Computed values

Eliashberg theory (on r2SCAN's linear response, with PBEsol's spin-orbit correction) predicts that HgPb4 (R-3m) has a γ (r2SCAN, with SOC correction if any) of 29.43 mJ/(mol K²), a superconducting transition temperature from anisotropic Eliashberg theory in r2SCAN, including any correction for spin-orbit coupling of 8.7 K, a λ_ep of 3.61, an isotropic Eliashberg T_c (r2SCAN, SOC-corrected where applicable) of 8.5 K, a spread of the SC gap Δ(k) over the FS (r2SCAN, incl. any SOC correction) of 12 % and a London magnetic penetration depth of the defect-free crystal (r2SCAN plus any SOC correction) of 59 nm. r2SCAN with the coupling to phonons predicts that TiNbB (Cmcm) (spin-orbit: if heavy) has a γ (r2SCAN, with SOC correction if any) of 11.74 mJ/(mol K²). Eliashberg theory (on r2SCAN's linear response, with PBEsol's spin-orbit correction) gives Rh5Pt2 (I4/mmm) a γ (r2SCAN, with SOC correction if any) of 32.39 mJ/(mol K²), a superconducting transition temperature from anisotropic Eliashberg theory in r2SCAN, including any correction for spin-orbit coupling of 0.8 K, a λ_ep of 0.44, a superconducting T_c within the isotropic approximation to Eliashberg theory of 0.7 K, a London magnetic penetration depth of the defect-free crystal (r2SCAN plus any SOC correction) of 34 nm and a r2SCAN superconducting coherence length in the clean limit, including any spin-orbit correction of 638 nm. Eliashberg theory (on r2SCAN's linear response, with PBEsol's spin-orbit correction) gives Zr2TaC2 (C2/c) a γ (r2SCAN, with SOC correction if any) of 5.07 mJ/(mol K²), a superconducting transition temperature from anisotropic Eliashberg theory in r2SCAN, including any correction for spin-orbit coupling of 0.2 K, a λ_ep of 0.34, a superconducting T_c within the isotropic approximation to Eliashberg theory of 0.1 K, a London magnetic penetration depth of the defect-free crystal (r2SCAN plus any SOC correction) of 64 nm and a r2SCAN superconducting coherence length in the clean limit, including any spin-orbit correction of 4336 nm. r2SCAN with the coupling to phonons predicts that Pr4GaSe3 (R-3m) (spin-orbit: if heavy) has a γ (r2SCAN, with SOC correction if any) of 13.42 mJ/(mol K²). r2SCAN with the coupling to phonons predicts that Y2SCl2 (R-3m) has a γ (r2SCAN, with SOC correction if any) of 6.90 mJ/(mol K²). r2SCAN with the coupling to phonons predicts that Mg6RhAg5 (Immm) has a γ (r2SCAN, with SOC correction if any) of 12.07 mJ/(mol K²). r2SCAN with the coupling to phonons gives Cu5Ag (P4/mmm) a γ (r2SCAN, with SOC correction if any) of 4.60 mJ/(mol K²). r2SCAN with the coupling to phonons gives NbRhSi (Pnma) a γ (r2SCAN, with SOC correction if any) of 1.52 mJ/(mol K²). r2SCAN with the coupling to phonons gives NiAs-type TiAs (P63/mmc) a γ (r2SCAN, with SOC correction if any) of 5.12 mJ/(mol K²). Eliashberg theory (on r2SCAN's linear response, with PBEsol's spin-orbit correction) predicts that La5GaTe4 (I4/m) has a γ (r2SCAN, with SOC correction if any) of 13.32 mJ/(mol K²), a superconducting transition temperature from anisotropic Eliashberg theory in r2SCAN, including any correction for spin-orbit coupling of 0.0 K, a λ_ep of 0.27, an isotropic Eliashberg T_c (r2SCAN, SOC-corrected where applicable) of 0.0 K, a λ_ep⟨(ħω)²⟩ in r²SCAN, including any correction for spin–orbit coupling of 44 meV² and an ω_log (r2SCAN, with any SOC correction) of 11.6 meV. Eliashberg theory (on r2SCAN's linear response, with PBEsol's spin-orbit correction) gives Hf2S (dihafnium sulfide) (P63/mmc) a γ (r2SCAN, with SOC correction if any) of 3.97 mJ/(mol K²), a superconducting transition temperature from anisotropic Eliashberg theory in r2SCAN, including any correction for spin-orbit coupling of 0.0 K, a r2SCAN electron-phonon coupling constant λ including any spin-orbit correction of 0.31, an isotropic Eliashberg T_c (r2SCAN, SOC-corrected where applicable) of 0.0 K, an electron–phonon coupling constant times mean square phonon energy of 115 meV² and an ω_log (r2SCAN, with any SOC correction) of 14.9 meV. r2SCAN with the coupling to phonons predicts that LaRhGe2 (Cmcm) has a γ (r2SCAN, with SOC correction if any) of 6.43 mJ/(mol K²). r2SCAN with the coupling to phonons gives ZrNb3C4 (R-3m) a γ (r2SCAN, with SOC correction if any) of 11.93 mJ/(mol K²). r2SCAN with the coupling to phonons predicts that Sc2RhAl (P4/mmm) has a γ (r2SCAN, with SOC correction if any) of 9.10 mJ/(mol K²). r2SCAN with the coupling to phonons gives ScCo2Si2 (I4/mmm) a γ (r2SCAN, with SOC correction if any) of 5.63 mJ/(mol K²). r2SCAN with the coupling to phonons gives LiSc4Al3 (Im-3m) (spin-orbit: if heavy) a γ (r2SCAN, with SOC correction if any) of 14.99 mJ/(mol K²). r2SCAN with the coupling to phonons gives Sc4P3S (Cmmm) a γ (r2SCAN, with SOC correction if any) of 4.84 mJ/(mol K²). Eliashberg theory (on r2SCAN's linear response, with PBEsol's spin-orbit correction) gives ThRh2In2 (Cmc21) a γ (r2SCAN, with SOC correction if any) of 6.86 mJ/(mol K²), a superconducting transition temperature from anisotropic Eliashberg theory in r2SCAN, including any correction for spin-orbit coupling of 0.0 K, a r2SCAN electron-phonon coupling constant λ including any spin-orbit correction of 0.39, an isotropic Eliashberg T_c (r2SCAN, SOC-corrected where applicable) of 0.0 K, an electron–phonon coupling constant times mean square phonon energy of 53.1 meV² and an ω_log (r2SCAN, with any SOC correction) of 9.2 meV. Eliashberg theory (on r2SCAN's linear response, with PBEsol's spin-orbit correction) gives Zr2Ta2C3 (C2/m) a γ (r2SCAN, with SOC correction if any) of 6.48 mJ/(mol K²), a superconducting transition temperature from anisotropic Eliashberg theory in r2SCAN, including any correction for spin-orbit coupling of 0.0 K, a λ_ep of 0.34, a superconducting T_c within the isotropic approximation to Eliashberg theory of 0.0 K, a λ_ep⟨(ħω)²⟩ in r²SCAN, including any correction for spin–orbit coupling of 708 meV² and an ω_log (r2SCAN, with any SOC correction) of 30.5 meV. r2SCAN with the coupling to phonons predicts that SrAgIn4 (Cmcm) has a γ (r2SCAN, with SOC correction if any) of 6.81 mJ/(mol K²). r2SCAN with the coupling to phonons predicts that SmCu2Si2 (I4/mmm) has a γ (r2SCAN, with SOC correction if any) of 3.35 mJ/(mol K²). r2SCAN with the coupling to phonons predicts that La4GeS3 (I4/mmm) has a γ (r2SCAN, with SOC correction if any) of 9.34 mJ/(mol K²). r2SCAN with the coupling to phonons gives Ti5B6 (Cmmm) a γ (r2SCAN, with SOC correction if any) of 11.13 mJ/(mol K²).